Crystal; Symmetry; Theory; Remark; Formation enthalpy [eV/atom]
TiTaIr4; F-43m; PBE; -; -0.29
La2CdSn; Amm2; PET-OMat-S (machine-learned potential); -; -0.56
orthorhombic W2GeSiO8; Imm2; PBE; -; -1.83
orthorhombic TaHf2NbSi4; Pmmm; PET-MAD-S 1.6 (machine-learned potential); -; -0.34
orthorhombic AuGa; Pnma; r2SCAN; doubtful: it includes the strain energy of another functional's geometry; -0.24
trigonal Cd3S2Se; P3m1; MACE-MPA-0 (machine-learned potential); -; -0.63
orthorhombic CoNi2P3; Cmc21; PBE; -; -0.49
hexagonal RhPtCu6; P-6m2; LAK; doubtful: it includes the strain energy of another functional's geometry; -0.07
tetragonal Hf2ZrTi2N5; I4/mmm; PBE; -; -1.72
Sn2GeSi2; R3m; LAK; doubtful: it includes the strain energy of another functional's geometry; 0.18
Mo4AlSe8; F-43m; PW91; doubtful: it includes the strain energy of another functional's geometry; -0.64
orthorhombic Al5N2P3; Imm2; PBEsol; -; -0.74
InB2N3; P3m1; r2SCAN; doubtful: it includes the strain energy of another functional's geometry; -0.15
Au6GaAlF12; R-3m; PET-MAD-S 1.6 (machine-learned potential); -; -1.52
hexagonal ScFe4AlN2; P-6m2; PBEsol; not the ground state; -0.14
Li2HgSiTe4; I-42m; PBEsol; -; -0.42